Computed values

With r²SCAN, we obtain for Sc<sub>3</sub>AgAl<sub>3</sub>Si<sub>2</sub> in P-62m a density of states at the Fermi level of 0.55 per eV per atom.
With r²SCAN, we obtain for CoPtZn<sub>6</sub> in Fmmm a density of states at the Fermi level of 0.27 per eV per atom.